DFT results

When CaCu$_2$P$_2$ (space group I4/mmm, #139) is calculated with r2SCAN, the density of states N(E) averaged over approximately E$_F$ ± 0.2 eV is 0.273 states/eV per atom.

We ran PET-MAD-S 1.6 (machine-learned potential) on Sn$_5$Ge$_2$Si$_3$ (space group R3m, #160) and found that its formation enthalpy is 0.18 eV/atom.

When LiAgPtSn (space group F$\bar{4}$3m, #216) (using the LiMgPtSn cell parameters) is calculated with LDA, the computed E$_{gap}$ is 0.00 eV.

We ran r2SCAN on Hf$_2$PtPd (space group Amm2, #38) and found that its theoretical density is 14.72 g/cc, its average nearest-neighbor distance is 2.757 angstrom, its length of lattice vector a is 4.301 angstrom, its unit cell dimension b is 3.349 angstrom, its lattice parameter c is 10.31 angstrom and its average of the 7 shortest interatomic distances from the Hf site is 2.815 angstrom.